Crystal & Symmetry & Case & Theory & Remark & Substitution energy [eV] \\
\hline
IrRhZnAl & F-43m & Ni substituting for Rh, 1 in 8 & DFT-PBEsol & doubtful & 0.50 \\